Within r²SCAN+rVV10, a surface Ga atom (bonded to 3 O, and to As of the adsorbate; level with the adsorbate-free surface's top heavy atom; one of 2 alike) beside reacted AsH3 (split into AsH2 (on Ga) and H (on O)) on adsorbate-free β-Ga2O3(010) (coverage 0.73 per nm²) (remark: the surface is metastable, as it has a lower form; other products may be lower) is found to have a smallest bond length d(Ga–O) of 1.77 Å, a longest Ga–O bond length of 1.90 Å and a length of the Ga-As bond to the adsorbed species of 2.43 Å.